DFT results

BaAl2Se2Te2 (space group #66), -2% [100] uniaxial strain / PBEsol / static dielectric constant ε_0: 10.3
KAgCdS2 (space group #13) / PBEsol / lowest optical phonon frequency at Γ (imaginary shown as negative): 23.79 cm-1 / one-third of the trace of the high-frequency dielectric tensor: 5.020 / directionally averaged long-wavelength refractive index: 2.240